hexagonal BaAl(BO$_{3}$)F$_{2}$ (#176) by DFT (r2SCAN) => 5p-projected electron count per Ba site in the occupied bands 5.9, barycentre of the filled part of the Ba 5p band referenced to the valence band edge E$_{v}$ -9.64 eV, 3p-projected electron count per Al site in the occupied bands 0.6, barycentre of the filled part of the Al 3p band referenced to the valence band edge E$_{v}$ -3.99 eV, 2p-projected electron count per B site in the occupied bands 1.1, barycentre of the filled part of the B 2p band referenced to the valence band edge E$_{v}$ -3.75 eV